Sb2Se2S [R-3m]
functional: rVV10
density ρ: 5.29 g/cm³
decomposition energy (negative if stable): -3 meV atom⁻¹
total density of states (TDOS) at EF: 0.00 per eV per atom

Ba2Sb2O7 [Imma]
functional: r²SCAN
density ρ: 6.402 g/cm³
decomposition energy (negative if stable): 19 meV atom⁻¹
cohesive energy per atom: 4.85 eV/atom

LiAlAs2O7 [C2]
functional: r2SCAN+rVV10
density ρ: 4.18 g/cm³
decomposition energy (negative if stable): -1 meV atom⁻¹
cohesive energy per atom: 4.89 eV/atom
expt.: LiAlAs2O7 (monoclinic): density 4.146 g/cm³ (calculated from lattice parameters, X-ray)

Ti2Mn4Al3 [I4/mmm]
functional: r²SCAN
density ρ: 4.97 g/cm³
decomposition energy (negative if stable): 79 meV atom⁻¹
cohesive energy per atom: 3.93 eV/atom
total density of states (TDOS) at EF: 0.51 per eV per atom

Sc2Se3 [Fddd]
functional: r2SCAN+rVV10
density ρ: 4.55 g/cm³
decomposition energy (negative if stable): -99 meV atom⁻¹
cohesive energy per atom: 5.28 eV/atom
expt.: density 4.55 g/cm³ (Sc2S3 type, orthorhombic, 298 K), cohesive energy 4.91 eV per atom (heats of formation)

SrAlSiN3 [P21]
functional: r²SCAN
density ρ: 4.18 g/cm³
decomposition energy (negative if stable): 6 meV atom⁻¹
cohesive energy per atom: 5.54 eV/atom
expt.: SrAlSiN3 (orthorhombic, Cmc21): density 4.145 g/cm³ (calculated from X-ray cell)

antiperovskite Mn4N [Pm-3m]
functional: r²SCAN
density ρ: 6.19 g/cm³
decomposition energy (negative if stable): -17 meV atom⁻¹
cohesive energy per atom: 3.85 eV/atom
total density of states (TDOS) at EF: 0.44 per eV per atom
expt.: density 6.76 g/cm³ (X-ray)

HfPtGe [Pnma], NSP calculation
functional: r²SCAN
density ρ: 14.71 g/cm³
cohesive energy per atom: 6.27 eV/atom
total density of states (TDOS) at EF: 0.05 per eV per atom